crystal & system & theory & remark & result \\
\hline
Rh(111)/wz-Al$_{0.86}$B$_{0.14}$N(0001)/Rh(111) heterostructure under short-circuit conditions & MFM stack with abrupt interfaces, single-domain FE of 8 cation layers, lower-fraction cation in ordered zigzag chains, FCC rhodium strained to the FE lattice & r2SCAN+rVV10 & not checked against measurements & polarization along the film normal for the mid-film geometry at zero electric field, with respect to the layered hexagonal structure 135.8 μC cm⁻²; mid-film electric displacement 133.6 μC cm⁻²; out-of-plane strain at the film center relative to bulk with the same in-plane lattice parameters -0.2 %; bulk value of the average out-of-plane cation–anion polar shift 0.56 Å \\
a shorted capacitor of wurtzite Al0.67Sc0.33N (0001) between Mo(110) electrodes & 8 cation planes thick, ordered alloy with zigzag chains of the rarer cation, bcc Mo strained to fit the film, abrupt single-domain model, with Ta in place of the metal of the electrode's first plane at its top interface, polarized toward the top interface & r2SCAN+rVV10 & not checked against measurements & polarization along the film normal for the mid-film geometry at zero electric field, with respect to the layered hexagonal structure 109.1 μC cm⁻²; mid-film electric displacement 110.3 μC cm⁻²; out-of-plane strain at the film center relative to bulk with the same in-plane lattice parameters 0.4 %; bulk value of the average out-of-plane cation–anion polar shift 0.50 Å \\
short-circuited TiN(111)/Al$_{0.67}$Sc$_{0.33}$N(0001)/TiN(111) capacitor with a wurtzite film and Ti-terminated electrodes & 8 cation planes thick, ordered alloy with zigzag chains of the rarer cation, rock-salt TiN strained to fit the film, abrupt single-domain model, with 1/3 N removed and 1/3 O added for each outermost cation at its top interface, polarized toward the top interface & r2SCAN+rVV10 & not checked against measurements; the electrode is strained by up to 5.6% & polarization along the film normal for the mid-film geometry at zero electric field, with respect to the layered hexagonal structure 107.4 μC cm⁻²; mid-film electric displacement 107.9 μC cm⁻²; out-of-plane strain at the film center relative to bulk with the same in-plane lattice parameters 0.3 % \\
Pca2_1 Hf$_{0.5}$Zr$_{0.5}$O$_2$(111) ferroelectric capacitor with Rh(111) electrodes under short-circuit boundary conditions & 6 cation planes thick, ordered alloy, fcc Rh strained to fit the film, abrupt single-domain model, polarization counted from cubic fluorite, with 1/2 F added for each outermost cation at its top interface, polarized away from the top interface & r2SCAN+rVV10 & not checked against measurements & zero-field P$_z$ of the mid-film structure (cubic fluorite reference) 32.1 μC cm⁻²; mid-film electric displacement 32.4 μC cm⁻²; out-of-plane strain at the film center relative to bulk with the same in-plane lattice parameters -0.1 %; bulk value of the average out-of-plane cation–anion polar shift 0.17 Å \\